Simulation summary

TiPt6Al [P4/mmm] by r2SCAN => permittivity at 633 nm (ε1) 13, permittivity at 633 nm (ε2) 36
Y2Co3Ga [P6_3/mmc, No. 194] by r2SCAN => interband ε2 (0.5 eV) 58, interband ε2 (0.75 eV) 46, interband ε2 (1 eV) 43, interband ε2 (1.25 eV) 35, interband ε2 (1.5 eV) 29, interband ε2 (2 eV) 22
NaGaGe [P6_3/mmc, No. 194] by r²SCAN shifted to the HSE06 gap => calculated onset above band gap 0.28 eV, onset of direct absorption at 10 per μm 1.00 eV, efficiency of an ideal solar cell 0.5 μm thick by direct absorption 19.3 %
BiBSe3O9 [P2_1/c, No. 14] by r²SCAN shifted to the HSE06 gap => refractive index at 589 nm (nearly perpendicular to the bc plane) 1.98, refractive index at 589 nm (at 8° from c) 2.05, refractive index at 589 nm (along b) 2.07